We ran r2SCAN meta-GGA on N GB diffusion in bcc Ta (along the Σ3(111)[1-10] STGB) (remark: this method missed its lab check) and found that its energy of N in the substitutional position above its ground-state configuration there is 0.98 eV and its energy of the N interstitial relative to the lowest-energy N configuration there is 0.00 eV.